First-principles data

Compound, System, Theory, Remark, "Isotropic La-139 hyperfine coupling constant of the atom with the largest spin density, charge state 0 [MHz]"
H_i near the a-La2O3/a-SiO2 interface, "in amorphous La2O3, 1.6 Å away from interface 2, relaxed coordination 1 × La + 1 × O in charge state +1 and 4 × La in charge state -1", DFT-HSE06, "one site in one model; the H stays a proton, with its electrons on the stack's own atoms; this method missed its lab check", 384.2